With GGA-PBEsol, we obtain for SnGe₈Si in Cm (+1.5% (001) biaxial strain) an energy relative to the unstrained cell of 4.174 meV/atom and a mean in-plane stress, positive in tension of 1.869 GPa.